We ran DFT (PBEsol) on Pb3ZnSSe3 [Amm2] and found that its elastic Debye temperature θ_D is 170.5 K.
When MnV2S4 [P-1] is calculated with SevenNet-0 (machine-learned potential) (remark: not the ground state), the elastic Debye temperature θ_D is 412.2 K.
When Ba3La [Cmmm] is calculated with HISS, the elastic Debye temperature θ_D is 115.2 K.
When TaTi2W3 [Amm2] is calculated with HSE06 hybrid DFT, the elastic Debye temperature θ_D is 282.9 K.
When α-MgSO4 (P = 7.5 GPa) is calculated with r2SCAN meta-GGA, the elastic Debye temperature θ_D is 711.6 K.
When CdZn4S4Se [R3m] is calculated with DFT (PBEsol), the elastic Debye temperature θ_D is 298.9 K.
When In3B2AsSb4 [R3m] is calculated with DFT (PBEsol), the elastic Debye temperature θ_D is 232.6 K.
When CsKSe [P42/mmc] is calculated with DFT (PBEsol), the elastic Debye temperature θ_D is 119.4 K.